## cubic Y2O3 (Ia-3), Zr on Y's site next to Zr on Y's site, charge -1, spin 1/2, on the Y site with 6 O at a mean 2.28 Å and the Y site with 6 O at a mean 2.28 Å, about C1 symmetry, nucleus: Zr with 6 O at 2.16 to 2.26 Å, part of the defect and with the most spin
r2SCAN on HSE06 geometries results
net spin on the atom (in its Voronoi cell): 0.439 electrons

## C interstitial near the polar-face interfaces of SiO₂ on 4H-SiC, model 3, 1.5 Å into 4H-SiC from interface 1 (Si-face (0001), SiO₂/4H-SiC), 2 C + 1 Si bonds at q = +2, 1 C + 3 Si bonds at q = -2
HSE06 results
remark: one site in one model; shallow levels aren't counted; the defect moves or rebonds away from this site; its depth differs with its charge
stable charge with the Fermi level at the VBM of 4H-SiC: 2 e
stable charge with the Fermi level at the CBM of 4H-SiC: -2 e

## gas-phase dissociative ionization e⁻ + GeMe2(NMe2) → GeMe2 + NMe2⁺ (rearranged) + 2 e⁻
ωB97M-V//ωB97X-D3(BJ) results
remark: not checked against measurements; a structure keeps a stray imaginary mode
thermochemical threshold energy at 0 K: 7.70 eV

## amorphous indium gallium zinc oxide with an atomic ratio of In:Ga:Zn = 2:1:2, O atom (bonded to 1 Ga and 2 Zn; to 1 In, 1 Ga and 2 Zn without the defect; 3.36 Å from the defect) at an O vacancy holding two H (charge +2; as one H on metal and a hydroxyl; the missing O was bonded to 2 In and 1 Zn; nearest metals In at 1.8 Å, Zn at 2.5 Å, Zn at 2.7 Å, In at 2.8 Å and Zn at 3.2 Å)
r2SCAN results
remark: such values missed their lab check; a learned potential made the glass; the structure isn't a minimum in HSE06; includes a lasting rearrangement of the glass
quadrupole coupling C_Q of ¹⁷O: 3.25 MHz
field-gradient asymmetry η: 0.29

## iridium monosilicide (Pnma, No. 62), Mn interstitial migration, c > a > b
optB86b-vdW on r2SCAN geometries results
remark: not checked against measurements
migration barrier (along [010]): 1.87 eV
migration barrier (within the (100) plane): 1.87 eV
migration barrier (in all three dimensions): 1.98 eV
solution energy at the highest saddle (against bulk Mn): 3.23 eV

## (100)-oriented orthorhombic Hf₀.₅Zr₀.₅O₂ on amorphous SiO₂, O atom (bonded to 2 Zr at 2.06 to 2.22 Å and 2 Hf at 2.11 to 2.38 Å; 2.7 Å from the defect's centre; 2.9 Å into the orthorhombic Hf0.5Zr0.5O2 from the interface) at an O vacancy (charge +2; 4.5 Å into the orthorhombic Hf0.5Zr0.5O2 from the interface) in a stack
r2SCAN ΔSCF on HSE06 geometries results
remark: atoms' shifts narrowly missed their lab check; one small model of the interface; the alloy is an ordered stand-in
core-level O 1s binding-energy shift (relative to the same atom without the defect): 0.56 eV

## aqueous-phase H₂SO₅ oxidation of the Si-Si bond in SiF₂-Si on a silicon (100) surface modeled by an edge of a ten-atom silicon cage with H termination, stepwise oxidation mechanism, with 3 additional explicit waters, etchant as a preformed complex at 1 M
PBE0-D3(BJ)/SMD//B3LYP-D4 results
remark: this method missed its lab check; the change with temperature is unreliable
log10 of the Eyring rate per bond in s⁻¹ (80 °C, 1 mol/L of preassociated etchant): -0.4
log10 of the Eyring rate per bond in s⁻¹ (130 °C, 1 mol/L of preassociated etchant): 0.0

## ferroelectric orthorhombic hafnia, pair made of H at an interstitial site and a substitutional Al impurity at the Hf site (Hᵢ–Al_Hf), charge +1, spin 1/2, about C1 symmetry, nucleus: Hf with 7 O at 2.08 to 2.28 Å, 3.46 Å from the atom with the most spin
r2SCAN on HSE06 geometries results
remark: a lower, rearranged state exists; the electron may be partly the host's own
net spin on the atom (in its Voronoi cell): -0.004 electrons

## amorphous gallium zinc oxide with an atomic Ga:Zn ratio of 1:2, Zn atom (bonded to 4 O; 3.97 Å from the defect) at an O vacancy (charge 0; the missing O was bonded to 1 Ga and 2 Zn; nearest metals Zn at 1.3 Å, Ga at 1.6 Å, Zn at 1.7 Å, Zn at 3.4 Å and Ga at 3.5 Å)
r2SCAN results
remark: such values missed their lab check; a learned potential made the glass
quadrupole coupling C_Q of ⁶⁷Zn: 14.8 MHz
field-gradient asymmetry η: 0.64

## amorphous In-Ga-Zn oxide (In:Ga:Zn = 2:1:3), In atom (bonded to 6 O; 3.76 Å from the defect) at interstitial H (charge +1; as a hydroxyl; nearest metals Zn at 2.2 Å, Zn at 2.4 Å, Zn at 2.4 Å, Zn at 2.5 Å and Zn at 3.2 Å)
r2SCAN results
remark: such values missed their lab check, which had only other elements; a learned potential made the glass; includes a lasting rearrangement of the glass
quadrupole coupling C_Q of ¹¹⁵In: -373 MHz
field-gradient asymmetry η: 0.44

## SiH₂I₂* on Si-terminated CoSi₂(111) precovered by CO* at 3.6 nm⁻², surface cell area 1.12 nm²
r2SCAN+rVV10//rev-vdW-DF2 results
remark: the same calculation in rev-vdW-DF2 missed its lab check on clean surfaces
adsorption energy (negative if bound): -0.56 eV
change in adsorption energy from the clean surface (positive if weaker): -0.03 eV

## gas-phase dissociative electron attachment e⁻ + BCl2(hfac) → BCl2⁻ + hfac, hfac: hexafluoroacetylacetonato
r2SCAN-D4//ωB97X-D3(BJ) results
remark: not checked against measurements
thermochemical threshold energy at 0 K: 4.17 eV

## cubic diamond (carbon), substitutional Ag impurity (Ag_C), charge 0, spin 3/2, about Td symmetry, nucleus: C with 3 C at 1.49 Å and 1 Ag at 1.90 Å, 1.9 Å from the atom with the most spin, mean of 4 alike
PBEsol on HSE06 geometries results
isotropic ¹³C hyperfine coupling a: 10.3 MHz
axial ¹³C hyperfine coupling b (A∥ = a + 2b): 15.0 MHz
net spin on the atom (in its Voronoi cell): 0.373 electrons

## Si(111) surface with each outermost Si atom capped by one H atom, C atom (in C2H2F3O2; bonded to H, 2 O and C) of reacted CF3COOH (turned into C2H2F3O2 (with H from the slab, on Si)), coverage 0.87 × 10¹⁴ cm⁻²
r2SCAN ΔSCF on r2SCAN+rVV10 geometries results
remark: other products may be lower
core-level C 1s binding energy (from the vacuum level of the adsorbate-free surface, calibrated to one measured line): 293.24 eV

## unsupported 6-cation-layer ZrO₂ (010) slab cleaved from the monoclinic P21/c phase, oxygen replaced with nitrogen on both faces, 1 × (3 out, 2 in) per face per 27 Å² cell
HSE06 on r2SCAN+rVV10 geometries results
remark: not checked against measurements; the k-mesh can miss a band edge
ionisation energy (mean of both faces): 6.02 eV
electron affinity (mean of both faces): 2.40 eV

## tantalum phosphide (I4₁md, No. 109), unsupported (001) film with a thickness of 0.57 nm, made, asymmetric slab of 4 atomic layers, ordered N adlayer (9 atoms/nm²) on the Ta-terminated top surface, 300 K, transport along the higher-conductivity in-plane <100> direction
r2SCAN results
remark: not checked against measurements
ballistic conductance per width: 6.47 G₀/nm
ballistic conductance per cross-sectional area: 0.879 ×10¹⁵ S/m²
ratio to the bulk's ballistic conductance per area: 17.2
ratio to the bulk's conductivity (at the same constant relaxation time): 12.0

## low-density a-InGaZnO₄ (ρ = 4.75 g/cm³), O atom (bonded to 3 In and 1 Ga; 3.66 Å from the defect) at two interstitial H from a split H2 (charge 0; as one H on metal and a hydroxyl; the metals nearest to either H are Zn at 1.9 Å, In at 1.9 Å, Ga at 2.4 Å, In at 2.5 Å and Zn at 3.2 Å)
r2SCAN results
remark: such values missed their lab check; a learned potential made the glass
quadrupole coupling C_Q of ¹⁷O: -2.64 MHz
field-gradient asymmetry η: 0.53

## decomposition of surface-bound CH₃C(CH₃)NCCH₃ to surface-bound CH₃C(CH₃)N and CH₃C on aluminum-terminated Ni₂Al₃(101̄1)
r2SCAN+rVV10//rev-vdW-DF2 results
remark: the same calculation in rev-vdW-DF2 missed its lab check
activation barrier from the adsorbed reactant: 0.89 eV

## titanium monosilicide (Pnma, No. 62), ruthenium impurity atoms dissolved, rich limits from the elemental reference phases or the onset of spontaneous vacancy formation, neglecting secondary compound phases
PBEsol on r2SCAN geometries results
remark: not checked against measurements
equilibrium activation energy of diffusion as an interstitial, from its most stable site (Ti-rich): 4.55 eV
equilibrium activation energy of diffusion as an interstitial, from its most stable site (Si-rich): 4.85 eV

## rutile titania, substitutional Fe impurity at the Ti site (Fe_Ti), μ_tot(q = +1) = 3 μB, μ_tot(q = 0) = 4 μB
r2SCAN results
remark: one charge is never the lowest (negative U); the spin is unsure; depends on the cell's size
mass-weighted displacement ΔQ between the charge states (+1/0): 2.21 amu^½ Å
largest displacement of an atom between the charge states (+1/0): 0.16 Å

## wurtzite AlN (P63mc), Zr on Al's site, charge 0, spin 1/2, about Cs symmetry, nucleus: Al with 4 N at 1.87 to 1.92 Å, 2.95 Å from the atom with the most spin, mean of 2 alike
DD-PBE0 on HSE06 geometries results
quadrupole coupling eQVzz/h of ²⁷Al: -4.08 MHz
net spin on the atom (in its Voronoi cell): 0.019 electrons

## (110) face of GaP with no preadsorbed species, etch step *GaCl2 + Cl2(g) → *GaCl2-Cl + Cl (on 1 P), where Cl is shared with Ga (Cl2 splitting its Cl-Cl bond; once the site has reacted with 2 Cl2), 1.25 nm² surface cell
HSE06-D3(BJ)//r2SCAN+rVV10 results
remark: its k-points omit Γ, so the gap may be too wide; the molecule first splits at other atoms; the saddle covers only a later part of the step
computed gap of the thin slab with its surface states (at the transition state): 2.34 eV

## amorphous indium gallium zinc oxide with an atomic ratio of In:Ga:Zn = 1:1:2, O atom (bonded to 4 Zn; 3.70 Å from the defect) at an O vacancy with one H 3.7 Å away (charge -1; as H on metal; the missing O was bonded to 2 Ga and 1 Zn; the metals nearest to the vacant site are Zn at 1.4 Å, In at 1.9 Å, Zn at 2.3 Å, Ga at 3.0 Å and Zn at 3.3 Å)
r2SCAN results
remark: such values missed their lab check; a learned potential made the glass; metals trap two of the electrons, and in HSE06 such forms are almost never as stable as charge +1
quadrupole coupling C_Q of ¹⁷O: 1.15 MHz
field-gradient asymmetry η: 0.63

## Ir(100) slab with a C₂H₄ adsorbate layer, surface cell area 1.19 nm²
RPBE//rev-vdW-DF2 results
remark: a forced packing, past saturation
mean adsorption energy per adsorbate (negative if bound) (7.6 per nm²): 0.25 eV

## tetragonal (P42/nmc) Hf0.5Zr0.5O2 with Sr on 6.25% of the cation sites and Ta on 12.5% of the cation sites, stress-free, one quasi-random Hf13Zr13Ta4Sr2O64 cell
r2SCAN+rVV10 results
remark: the tetragonal cell is distorted, and is tetragonal only on average
mean Bader charge of Ta: 3.03 e
mean Bader charge of Hf: 2.73 e
mean Bader charge of Zr: 2.70 e
mean Bader charge of Sr: 1.59 e
mean Bader charge of O: -1.34 e

## RuCl₂(CO)₃* on C₂H₅-precovered Ru(0001), 3.9 C₂H₅ nm⁻², surface cell area 1.02 nm²
optB88-vdW//rev-vdW-DF2 results
remark: the same calculation in rev-vdW-DF2 missed its lab check on clean surfaces
adsorption energy (negative if bound): -4.35 eV

## MgO (Fm-3m), Li on Mg's site next to Li on Mg's site, in its lowest form at each charge
DD-r2SCAN results
remark: the pair may not be bound; not checked against measurements
lowest principal value of the elastic dipole (positive if it expands the crystal) (charge -2, Fermi level at the valence band top): 2.3 eV
middle principal value of the elastic dipole (positive if it expands the crystal) (charge -2, Fermi level at the valence band top): 2.7 eV
highest principal value of the elastic dipole (positive if it expands the crystal) (charge -2, Fermi level at the valence band top): 2.7 eV

## the sublimation 1/2 Bi2(Et)4(s) → BiC4H10(g), molecular crystal, space group P21/c, 2 formula units per primitive cell
rev-vdW-DF2 results
remark: this method missed its lab check on differences between like compounds
change in zero-point energy on sublimation: -3.3 kJ/mol

## ordered AlSb₀.₁₂₅As₀.₈₇₅ (F4̄3m, No. 216), substitutional Na impurity at the Al site (Na_Al), ordered alloy, 16e Wyckoff site, 4-fold As coordination, average bond length 2.48 Å
DD-RSH-CAM results
transition level above valence band (-1/-2): 0.77 eV
transition level below conduction band (-1/-2): 1.01 eV

## Al2O3 on GaN(0001), added F atom (bonded to 1 Al at 1.78 Å; 0.5 Å into the amorphous Al2O3 from the interface at the Ga face (0001) of GaN) at an O vacancy with added 2 F (charge 0; 0.7 Å into the amorphous Al2O3 from the interface at the Ga face (0001) of GaN) in a stack
r2SCAN ΔSCF on HSE06 geometries results
remark: atoms' shifts narrowly missed their lab check; one small model of the interface; the glass has partly ordered
core-level F 1s binding energy (from the valence band maximum of GaN, calibrated to one measured line): 683.83 eV

## gaseous Si(OH)4, name: tetrahydroxysilane
binary-encounter-Bethe (BEB) theory on G0W0 levels//ωB97X-D3(BJ) results
remark: not checked against measurements
electron energy at the peak of the ionization cross section: 92 eV

## gas-phase protolysis Sc(Me-amd)Cp2 + CH3OH → Sc(CH3O)Cp2 + HMe-amd, HMe-amd: N,N'-dimethylacetamidine, Me-amd: N,N'-dimethylacetamidinate
ωB97X-D3(BJ) results
activation entropy at 298 K and 1 bar (from separated reactants, singlet path): -201.8 J/(mol K)
zero-point contribution to the activation enthalpy (from separated reactants, singlet path): 8.6 kJ/mol